- cubic Mo [Im-3m, cubic], stretched along [111] with all other stress components relaxed to a constant 2 GPa hydrostatic tension, stress and strain in excess of their hydrostatic values: r²SCAN (remark: past the first instability in r2SCAN) d_min(Mo–Mo) at peak stress (neighbor pairs of the unstrained lattice) 2.67 Å, longest Mo–Mo bond length at peak stress (bonds as defined in the unstrained crystal) 3.42 Å